Computed values

[PBEsol] tetragonal SrCuAs (I41md), substitutional Ag impurity at the Sr site (Ag_Sr), 1 in 10: density of states within about 0.4 eV of the Fermi level = 0.281 states/eV per atom
[r2SCAN] cubic Ta3Mo5 (Im-3m), neutral Ta vacancy (V_Ta), 32-atom cell: density of states within about 0.4 eV of the Fermi level = 0.681 states/eV per atom